| crystal | symmetry | system | method | remark | result |
|---|---|---|---|---|---|
| TeO3 | R-3c | (10-10) surface, 5.7 Å film | r2SCAN+D4 | - | specific surface energy 1.5 J m⁻² |
| Rh3Te8 | R-3 | P substitutional on Te (4-fold site), 1 out of 24 | TPSS | doubtful: it includes the strain energy of another functional's geometry | energy of substitution 0.2 eV |
| W4AlSe8 | F-43m | Cl substituting for Se (4-fold site), 1 in 16 | r²SCAN | doubtful: the cells may differ in a second way, such as a distortion that only some of them made, so their differences needn't come from the stated change | density of states N(E) averaged over approximately EF ± 0.4 eV 0.401 states/eV per atom |
| Y6Sb2As3Te | P-1 | - | GGA-PBEsol | - | cell parameter a 4.171 angstrom; b lattice parameter 8.425 angstrom; cell parameter along the c axis 9.390 angstrom |
| Sr2PtPd3Si4 | C222 | Ni substituting for Pd (4-fold site), 1 in 9 | GAM | - | density of states N(E) averaged over approximately EF ± 0.4 eV 0.476 states/eV per atom |
| MgMnBi2S4Br2 | C2/m | - | HSE | not the ground state | calculated widest DOS gap near the Fermi level EF 2.380 eV; calculated energy separation between the highest filled and lowest empty states 2.380 eV; largest atomic spin magnetic moment 4.566 μB |
| (11-20) TiTaC surface | P3m1 | 6.1 Å slab | optB88-vdW | - | work function 3.1 eV |
| IrCoCuAl | F-43m | - | GGA-PBEsol | - | lowest Γ-point phonon frequency excluding acoustic modes (imaginary reported as negative) 166.5 cm-1 |
| ordered Hg0.5Zn0.5Se | - | (100)-oriented film, t_film ≈ 11 Å, surface ∥ parent {10-10}_hex | SCAN+rVV10 | - | electron affinity (EA) 4.6 eV |
| PdBr3 | C2/m | 2D sheet, layer count 2 | rVV10 | - | work function 6.0 eV |
| Sc5PtAu4 | P4/mmm | - | GGA-PBEsol | - | atomic volume 19 A^3/atom |
| ordered ScPtPdZn0.5Cd0.5 | P-4m2 | - | SG4 | - | density of states N(E) averaged over approximately EF ± 0.4 eV 0.447 states/eV per atom |
| (101) ThAsS surface | P4/nmm | 14.3 Å slab | HSE | doubtful: it includes the strain energy of another functional's geometry | specific surface energy 0.9 J m⁻² |
| SrCaZn2As3 | P-1 | neutral Zn-on-Ca antisite, 28-site supercell | HSE | - | calculated widest DOS gap near the Fermi level EF 0.836 eV; calculated energy separation between the highest filled and lowest empty states 0.836 eV |
| Ga3B5N4As4 | Cm | neutral As-on-Ga antisite (next to 1 N), 32-site supercell | r²SCAN | doubtful: the result may have an error that comes from the set-up or the analysis | mean outward relaxation of the nearest neighbours around the defect -0.201 angstrom |
| Nb6MoCr | I4/mmm | - | SevenNet-0 (machine-learned potential) | - | bulk modulus 196 GPa |